DFT results

- Rh (rhodium) [Fm-3m], substitutional Nb (Rh site) at the 1/2⟨110⟩ dislocation of edge character, b = 1/2⟨110⟩, ξ ∥ ⟨112⟩, (111) glide plane, defect repeated periodically every 9.3 Å along the line: r2SCAN on PBEsol geometries (remark: this method missed its lab check in other metals) dislocation binding energy E$_{b}$ (E$_{b}$ > 0 means attraction) 0.47 eV
- GaAs (gallium arsenide) [F-43m], substitutional As on the Ga site at the As-core 90° Shockley partial, Burgers vector 1/6⟨112⟩, line along ⟨110⟩, glide plane (111), core structure: glide set, with the double-period reconstruction, one defect per 16.0 Å of line: dielectric-dependent r2SCAN hybrid on r2SCAN geometries (remark: the same calculation in r2SCAN missed its lab check in Si; includes the potential of a charged line, which depends on the cell) dislocation binding energy with the Fermi level at the middle of the band gap, positive if attractive, defect charge +1 in the bulk and -2 at the dislocation core 1.26 eV
- Si (silicon) [Fd-3m], Rh dopant on the Si lattice site at the Shockley partial with 30° between its line and Burgers vector, Burgers vector 1/6⟨112⟩, line along ⟨110⟩, glide plane (111), core structure: glide set, with its core atoms paired along the line, one defect per 15.4 Å of line: r²SCAN (remark: this method missed its lab check) binding energy to the dislocation (positive = attractive) at a Fermi level 0.14 eV above the VBM 0.28 eV, binding energy to the dislocation (positive = attractive) at a Fermi level 0.73 eV above the VBM 1.04 eV
- Al (aluminum) [Fm-3m], substitutional Pd (Al site) at the 1/2⟨110⟩ dislocation of edge character, b = 1/2⟨110⟩, ξ ∥ ⟨112⟩, (111) glide plane, defect repeated periodically every 9.8 Å along the line: PBEsol (remark: the same calculation in r2SCAN missed its lab check) dislocation binding energy E$_{b}$ (E$_{b}$ > 0 means attraction) 0.19 eV
- SiC [P63mc], interstitial Na at the Si core of the basal 90° Shockley partial, 4H polytype, Burgers vector 1/3⟨1-100⟩, line along ⟨11-20⟩, glide plane (0001), core structure: glide set, with the double-period reconstruction, one defect per 12.3 Å of line: HSE06 on r2SCAN geometries (remark: the same calculation in r2SCAN missed its lab check in Si) binding energy to the dislocation in charge state +1 (positive = attractive) 1.88 eV
- GaN (gallium nitride) [P6$_{3}$mc], H_N at an (a+c)-type threading mixed dislocation, slip vector 1/3⟨11-23⟩, slip plane (1-100), line sense [0001], minimum-energy core found, single defect in a cell 10.4 Å long along the line: r²SCAN (remark: this method missed its lab check in Si; may not be converged with the cell's size) binding energy to the dislocation in charge state +2 (positive = attractive) 3.03 eV, binding energy to the dislocation in charge state +1 (positive = attractive) 3.47 eV, binding energy to the dislocation in charge state 0 (positive = attractive) 3.77 eV
- Mo (molybdenum) [Im-3m], Ag solute substituting for Mo at the screw dislocation with Burgers vector 1/2⟨111⟩, slip vector 1/2⟨111⟩, line sense along ⟨111⟩, one defect per 8.1 Å of dislocation length: RPBE on PBEsol geometries (remark: the same calculation in r2SCAN missed its lab check in other metals) dislocation binding energy E$_{b}$ (E$_{b}$ > 0 means attraction) 0.86 eV
- Ir (iridium) [Fm-3m], substitutional Ta (Ir site) at the 1/2⟨110⟩ dislocation of edge character, b = 1/2⟨110⟩, ξ ∥ ⟨112⟩, (111) glide plane, defect repeated periodically every 9.4 Å along the line: RPBE on PBEsol geometries (remark: the same calculation in r2SCAN missed its lab check in other metals) dislocation binding energy E$_{b}$ (E$_{b}$ > 0 means attraction) 0.60 eV
- Ge (germanium) [Fd-3m], interstitial chlorine atom at a 90° Shockley partial dislocation, Burgers vector 1/6⟨112⟩, line along ⟨110⟩, glide plane (111), core structure: glide set, with the double-period reconstruction, one defect per 16.1 Å of line: HSE06 on r2SCAN geometries (remark: the same calculation in r2SCAN missed its lab check in Si; an electronic state is unsure) binding energy to the dislocation (positive = attractive) at a Fermi level 0.04 eV above the VBM 1.60 eV, binding energy to the dislocation (positive = attractive) at a Fermi level 0.61 eV above the VBM 2.12 eV
- Cu (copper) [Fm-3m], Cl_i at the 1/2⟨110⟩ 60° dislocation, b = 1/2⟨110⟩, ξ ∥ ⟨110⟩, (111) glide plane, defect repeated periodically every 7.6 Å along the line: r2SCAN on PBEsol geometries (remark: this method missed its lab check) dislocation binding energy E$_{b}$ (E$_{b}$ > 0 means attraction) 2.14 eV
- W (tungsten) [Im-3m], boron interstitial at a screw dislocation with Burgers vector b = 1/2⟨111⟩, slip vector 1/2⟨111⟩, line sense along ⟨111⟩, one defect per 8.2 Å of dislocation length: RPBE on PBEsol geometries (remark: the same calculation in r2SCAN missed its lab check) dislocation binding energy E$_{b}$ (E$_{b}$ > 0 means attraction) 1.99 eV
- Ru (ruthenium) [P6$_{3}$/mmc], Ag_Ru at the prismatic ⟨a⟩ edge dislocation, slip vector 1/3⟨11-20⟩, slip plane (1-100), dislocation line parallel to [0001], linear defect density 1 per 8.5 Å: RPBE on PBEsol geometries (remark: the same calculation in r2SCAN missed its lab check in other metals) dislocation binding energy E$_{b}$ (E$_{b}$ > 0 means attraction) 1.55 eV
- AlN (aluminum nitride) [P6$_{3}$mc], In_Al at an a-type edge threading dislocation, Burgers vector 1/3⟨11-20⟩, line along [0001], glide plane (1-100), core structure: 4 ring, one defect per 10.0 Å of line: r²SCAN (remark: this method missed its lab check in Si; the clean core has a lower form, which was corrected for) binding energy to the dislocation in charge state 0 (positive = attractive) 1.89 eV